Computed values

We ran r2SCAN+rVV10 on an unsupported 8-cation-layer (101) slab cleaved from ferroelectric o-HfO2 (Pca21) (top and bottom surfaces each with 1 adsorbed NH3 per 36 Å² cell, polar direction c) (remark: not checked against measurements; it may have no barrier to the lower form; only metastable) and found that its Δd_1,2/d_bulk (cation layers counted from the positive-polarization face) is -18.0 %, its Δd_2,3/d_bulk (cation layers counted from the positive-polarization face) is 6.7 %, its Δd_3,4/d_bulk (cation layers counted from the positive-polarization face) is -0.8 %, its Δd_4,5/d_bulk (cation layers counted from the positive-polarization face) is 2.5 %, its Δd_5,6/d_bulk (cation layers counted from the positive-polarization face) is 0.9 % and its Δd_6,7/d_bulk (cation layers counted from the positive-polarization face) is 5.6 %.
When an isolated slab with 8 metal-atom layers built from bulk P21/c Hf0.5Zr0.5O2 in the (011) orientation (alternating Hf and Zr planes, 5 H2O adsorbed per 38 Å² cell on each surface) is calculated with r2SCAN+rVV10 (remark: not checked against measurements), the cation layer 1–2 spacing change vs. bulk (layer 1 at surface, avg. of both sides) is 2.8 %, the cation layer 2–3 spacing change vs. bulk (layer 1 at surface, avg. of both sides) is -0.8 %, the cation layer 3–4 spacing change vs. bulk (layer 1 at surface, avg. of both sides) is 2.0 % and the cation layer 4–5 spacing change vs. bulk (layer 1 at surface, avg. of both sides) is -0.4 %.
When an unsupported 5-cation-layer (111) slab cleaved from ferroelectric o-ZrO2 (Pca21) (top and bottom surfaces each with 5 adsorbed H2O per 46 Å² cell, polar direction c) is calculated with r2SCAN+rVV10 (remark: not checked against measurements), the Δd_1,2/d_bulk (cation layers counted from the positive-polarization face) is 1.0 %, the Δd_2,3/d_bulk (cation layers counted from the positive-polarization face) is 0.8 %, the Δd_3,4/d_bulk (cation layers counted from the positive-polarization face) is 0.7 % and the Δd_4,5/d_bulk (cation layers counted from the positive-polarization face) is 0.3 %.